r2SCAN gives Ba2Cu5Si2 in C2/m an energy relative to competing phases of 32 meV/atom and a N(EF) of 0.20 per eV per atom.
r2SCAN gives NbO(AsO4) in Pna21 an energy relative to competing phases of 7 meV/atom.
r2SCAN predicts that KAu3S2 in P-3m1 has an energy relative to competing phases of 28 meV/atom.
r2SCAN predicts that Cu2InS3 in Cc has an energy relative to competing phases of 10 meV/atom, a cohesive energy Ec of 3.70 eV atom⁻¹ and a N(EF) of 0.55 per eV per atom.